First-principles data

amorphous Ga2O3, Ga atom (neighbours O at 1.85, 1.89, 1.95 and 2.02 Å; H at 1.64 Å; nearest metal Ga at 3.17 Å; 1.64 Å from the defect) at interstitial H (charge -1; as H on metal; nearest metals Ga at 1.6 Å, Ga at 1.7 Å, Ga at 2.5 Å, Ga at 2.6 Å and Ga at 3.2 Å); DFT-r2SCAN (remark: not checked against measurements; a learned potential made the glass; usually not the lowest form at this charge; without the cell's charged background, about 0.2 eV higher per unit of positive charge; with the core hole its sign may differ); Ga 1s XPS binding energy shift (initial-state approximation) referenced to the mean of all Ga sites in the defect-free film: -0.08 eV; initial-state Ga 1s core-level shift (CLS) from the same atom's binding energy in the pristine structure: -0.19 eV
gaseous Y(OH)2, name: dihydroxoyttrium; ωB97M-V//ωB97X-D3(BJ); Y 5s component of the MO hosting the attached electron after geometry relaxation of the anion: 71 %; Y 4d component of the MO hosting the attached electron after geometry relaxation of the anion: 9 %; portion of the geometry-optimised anion's extra-electron orbital falling outside the shells occupied in the free atoms: 18 %; rms radius of the added electron's orbital at the anion equilibrium geometry: 2.8 Å
cubic ZnTe (F-43m, cubic), intrinsic Frank partial, Burgers vector 1/3⟨111⟩, line along ⟨110⟩, fault plane (111), lowest core structure found, dipole array with cores 20 Å apart; DFT-r2SCAN (remark: not checked against measurements; a split core, whose energy depends on the cell); dislocation core energy per unit length (core radius rc = b), average of the Te and Zn cores: 0.581 eV/Å; total energy per unit length of dislocation line, E_core + Eel + ESF, Te/Zn core average: 0.721 eV/Å
a-InGaZnO (In:Ga:Zn = 3:1:2), In atom (bonded to 5 O at 2.10 to 2.20 Å), defect-free, quenched sample 4; r2SCAN with semicore states (remark: such values missed their lab check, which had only other elements; a learned potential made the glass; the sign means little, as η is near 1); C_Q (e²qQ/h) of ¹¹⁵In: -173 MHz